Simulation summary

1. β-Si₃N₄ (0001) facet functionalized with NH₂ at 6.0/nm² and NH at 6.0/nm², surface N atom (bonded to 2 H and Si, and to Mg of the adsorbate; donating an H bond to N; 0.1 Å above the adsorbate-free surface's top heavy atom) beside intact adsorbed MgCp2, surface coverage 0.67 nm⁻²: r2SCAN+rVV10 (remark: partly dissociated, with a bond stretched by over 18%) bond length N-H 1.03 Å, bond length N-Si 1.78 Å, bond length N-Mg (to the adsorbate) 2.17 Å, hydrogen-bond length from H to its acceptor (donated to N) 2.17 Å